trigonal Te (P3221), -2.25% biaxial strain in the (0001) plane; PBE+D3(BJ); frequency of the lowest Γ-point optical mode (negative values denote imaginary frequencies): 78.64 cm-1
CaPbSn2O6 (P4/mmm); MACE-MPA-0 (machine-learned potential); frequency of the lowest Γ-point optical mode (negative values denote imaginary frequencies): -128.4 cm-1
ordered AlAs0.5Sb0.5 (#156), +2% uniaxial strain along [1-100]; PET-OMAD-S+D3(BJ) (machine-learned potential); frequency of the lowest Γ-point optical mode (negative values denote imaginary frequencies): 39.20 cm-1
CdHg2Zn2S5 (#44); Stillinger-Weber (force field); frequency of the lowest Γ-point optical mode (negative values denote imaginary frequencies): 53.86 cm-1
ScBiO2Te (#107); DFT (PBEsol); frequency of the lowest Γ-point optical mode (negative values denote imaginary frequencies): 57.02 cm-1
BAs (P63/mmc), +4.5% uniaxial strain along [11-20]; rev-vdW-DF2; frequency of the lowest Γ-point optical mode (negative values denote imaginary frequencies): 30.00 cm-1
Sr2CaO3 (#164); DFT (PBEsol); frequency of the lowest Γ-point optical mode (negative values denote imaginary frequencies): 99.45 cm-1
CsCl-type ruthenium monosilicide, +3.6% shear strain between [001] and [110]; r2SCAN meta-GGA; frequency of the lowest Γ-point optical mode (negative values denote imaginary frequencies): 192.1 cm-1
AgIn3As2Se2 (#115); DFT (PBEsol); frequency of the lowest Γ-point optical mode (negative values denote imaginary frequencies): 29.70 cm-1
magnesium tin nitride (#160), at 5 GPa; PET-OMAD-S (machine-learned potential); frequency of the lowest Γ-point optical mode (negative values denote imaginary frequencies): 119.4 cm-1
platinum(IV) selenide, two-dimensional crystal; DFT (PBEsol); frequency of the lowest Γ-point optical mode (negative values denote imaginary frequencies): 178.7 cm-1
tetragonal rutile tin(IV) oxide, +2% biaxial strain in the (001) plane; DFT (PBEsol); frequency of the lowest Γ-point optical mode (negative values denote imaginary frequencies): 77.77 cm-1
ordered Ba0.5Ca0.5F2 (#123); DFT (PBE); frequency of the lowest Γ-point optical mode (negative values denote imaginary frequencies): 122.6 cm-1; average high-frequency dielectric constant: 2.323; mean long-wavelength refractive index: 1.524; refractive index difference n_e − n_o: 0.009
SnZnO2 (#156); revPBE; frequency of the lowest Γ-point optical mode (negative values denote imaginary frequencies): 49.53 cm-1
PbHgS2 (#166); DFT-LDA; frequency of the lowest Γ-point optical mode (negative values denote imaginary frequencies): 67.11 cm-1
ordered Cd0.5Hg0.5Te (#160); r2SCAN meta-GGA; frequency of the lowest Γ-point optical mode (negative values denote imaginary frequencies): 23.09 cm-1
CdScS2Cl (P2/m); DFT-LDA; frequency of the lowest Γ-point optical mode (negative values denote imaginary frequencies): -156.0 cm-1
Bi2TiAlO6 (#225); SevenNet-0 (machine-learned potential); frequency of the lowest Γ-point optical mode (negative values denote imaginary frequencies): -204.6 cm-1
ScZnAlO4 (#160), -1% biaxial strain in the (0001) plane; MACE-MPA-0 (machine-learned potential); frequency of the lowest Γ-point optical mode (negative values denote imaginary frequencies): 104.8 cm-1
HfZr3C2N2 (#8); PET-OMAD-S (machine-learned potential); frequency of the lowest Γ-point optical mode (negative values denote imaginary frequencies): 142.5 cm-1
Fe4TeSO12 (#65); PET-OMat-S (machine-learned potential); frequency of the lowest Γ-point optical mode (negative values denote imaginary frequencies): 62.06 cm-1
GaInPSb (#25), -1% biaxial strain in the (001) plane; PET-OMAD-S (machine-learned potential); frequency of the lowest Γ-point optical mode (negative values denote imaginary frequencies): 54.18 cm-1
hcp titanium, +0.8% biaxial strain in the (0001) plane; DFT (PBEsol); frequency of the lowest Γ-point optical mode (negative values denote imaginary frequencies): 129.2 cm-1
Cu2YGaS4 (I-4); SevenNet-l3i5 (machine-learned potential); frequency of the lowest Γ-point optical mode (negative values denote imaginary frequencies): 50.55 cm-1